compound  symmetry  functional  result
monoclinic Th4Ni2InGe4  C2/m  r2SCAN  surface energy γ of the lowest-energy face in its most stable termination 0.92 J/m^2; work function of the most stable termination of the lowest-energy surface 4.18 eV
trigonal Hf3OsCu2(20-21) surface  P-3m1  r2SCAN  work function 3.30 eV